Computed values

vapor-phase ligand metathesis of NbH2Cl3 with BH3 giving NbH3Cl2 and BH2Cl by collision-limit rate theory on ωB97M-V//ωB97X-D3(BJ) (remark: not checked against measurements; no saddle was found, and the real rate may be far lower; the pair may be trapped as a complex) → upper limit to log10 of the reaction efficiency k/k_coll at 100 °C (high-pressure limit) -3.2, upper limit to log10 of the reaction efficiency k/k_coll at 200 °C (high-pressure limit) -2.5, upper limit to log10 of the reaction efficiency k/k_coll at 300 °C (high-pressure limit) -2.0, upper limit to log10 of the reaction efficiency k/k_coll at 400 °C (high-pressure limit) -1.7